Calculated properties

Cr5P4 (I4/m), Mo incorporated on the Cr sublattice (12-fold site), site fraction 1/15 | HSE06 | mean density of states in a window of roughly ±0.4 eV centred on E_F: 0.341 states/eV per atom
HfTa3C4 (I4/mmm) | BEEF-vdW | mean density of states in a window of roughly ±0.4 eV centred on E_F: 0.290 states/eV per atom
Mn2NiGe (P4/mmm), neutral Mn on the Ni site, supercell size: 32 atoms | r2SCAN+rVV10 | mean density of states in a window of roughly ±0.4 eV centred on E_F: 0.689 states/eV per atom | spin polarization near the Fermi level: -21.67 % | total magnetization of the cell: 62.62 μB | maximum site-projected spin moment: 3.661 μB
Ba6Pt2Au (P-31m), neutral Au-on-Pt antisite, 27-atom cell | r2SCAN+D3(BJ) | mean density of states in a window of roughly ±0.4 eV centred on E_F: 0.711 states/eV per atom
Sc6Sn2Si (P31m), Ti incorporated on the Sc sublattice (12-fold site), site fraction 1/18 | HISS | mean density of states in a window of roughly ±0.4 eV centred on E_F: 0.599 states/eV per atom | spin polarization near the Fermi level: -4.01 % | total magnetization of the cell: 3.628 μB | maximum site-projected spin moment: 1.459 μB
ZrRhAl2 (P4/mmm) | PBEsol | mean density of states in a window of roughly ±0.4 eV centred on E_F: 0.559 states/eV per atom
A15 Cr3Rh, Y incorporated on the Rh sublattice, 12.5% Y doping | r2SCAN+SOC | mean density of states in a window of roughly ±0.4 eV centred on E_F: 1.254 states/eV per atom
ZrTa2C3 (C2/c) | r2SCAN+rVV10+SOC | mean density of states in a window of roughly ±0.4 eV centred on E_F: 0.273 states/eV per atom
Sr6Zn5Al (Cmmm) | OFR2 | mean density of states in a window of roughly ±0.4 eV centred on E_F: 0.704 states/eV per atom
Al4Zr2C5 (C2/m), Cu substituting for Al (site 2 of 2), 1 in 12 | mBEEF | mean density of states in a window of roughly ±0.4 eV centred on E_F: 0.252 states/eV per atom
TaW4S8Se2 (P1), P incorporated on the Se sublattice (site 2 of 2), site fraction 1/4 | HSE06+D3(BJ) (remark: doubtful: the average over energy may be far from the value at the Fermi level itself, and can even change the other way) | mean density of states in a window of roughly ±0.4 eV centred on E_F: 0.207 states/eV per atom
BaPt4Si4 (I4/m), Sr incorporated on the Ba sublattice, site fraction 1/4 | HSE06 | mean density of states in a window of roughly ±0.4 eV centred on E_F: 0.189 states/eV per atom
In2ScAg3 (P4/mmm) | r2SCAN | mean density of states in a window of roughly ±0.4 eV centred on E_F: 0.449 states/eV per atom
Ru2PtAl3 (Cmmm), Cd incorporated on the Al sublattice (14-fold site), site fraction 1/12 | PBEsol | mean density of states in a window of roughly ±0.4 eV centred on E_F: 0.475 states/eV per atom
ordered Ta0.625Nb0.375C (R-3m), N incorporated on the C sublattice (site 1 of 4), 4.17% N doping | HSE06 | mean density of states in a window of roughly ±0.4 eV centred on E_F: 0.270 states/eV per atom
InTe (Fm-3m), Sb substituting for In, 6.25% Sb | r2SCAN (remark: doubtful: the k-mesh, or the interpolation on it, may be too coarse) | mean density of states in a window of roughly ±0.4 eV centred on E_F: 0.434 states/eV per atom
HfZrNb2N4 (P-6m2) | PBEsol | mean density of states in a window of roughly ±0.4 eV centred on E_F: 0.364 states/eV per atom
Ti4O5 (I4/m) | v2-sregTM | mean density of states in a window of roughly ±0.4 eV centred on E_F: 0.488 states/eV per atom
ordered Ta0.5Nb0.5Sn2 (I4/mcm), neutral Nb on the Sn site, supercell size: 24 atoms | HSE06 | mean density of states in a window of roughly ±0.4 eV centred on E_F: 0.443 states/eV per atom
Hf2ZrFe9 (R-3m) | PBEsol | mean density of states in a window of roughly ±0.4 eV centred on E_F: 1.077 states/eV per atom | spin polarization near the Fermi level: -9.82 % | maximum site-projected spin moment: 1.764 μB
PdIn (C2/m), Hg incorporated on the In sublattice (next to 5 In and 6 Pd), site fraction 1/15 | HSE06 | mean density of states in a window of roughly ±0.4 eV centred on E_F: 0.311 states/eV per atom
Ti5GaSb2 (I4/mcm) | r2SCAN | mean density of states in a window of roughly ±0.4 eV centred on E_F: 0.809 states/eV per atom
Sc4IrAl3 (Pmmm), neutral Sc on the Al site (next to 6 Al and 8 Sc), supercell size: 32 atoms | r2SCAN+SOC | mean density of states in a window of roughly ±0.4 eV centred on E_F: 0.535 states/eV per atom
Ta4Rh3 (P6/mmm), neutral Ta vacancy (15-fold site), supercell size: 28 atoms | PBEsol | mean density of states in a window of roughly ±0.4 eV centred on E_F: 0.730 states/eV per atom